{"formula": "amorphous InGaZnO4 (cooled at 3 K/ps)", "case": "Zn atom (bonded to 4 O; 3.88 Å from the defect) at an O vacancy holding one H (charge +1; as H on metal; the missing O was bonded to 1 Ga and 3 Zn; nearest metals Ga at 1.8 Å, Zn at 1.9 Å, Zn at 2.9 Å, Zn at 3.1 Å and Ga at 3.3 Å)", "xc": "HSE06 on r²SCAN geometries", "remark": "such values missed their lab check; a learned potential made the glass; includes a lasting rearrangement of the glass", "C_Q(⁶⁷Zn) [MHz]": 19.7}